[DFT-r2SCAN] TiVCoHg (P4/nmm): magnetic moment = 0.40 μB/atom
[DD-r2SCANH with spin-orbit coupling] Ca1 I4 Sn1 (#10): lowest direct band-to-band transition energy minus band gap in DD-r2SCANH = 0.12 eV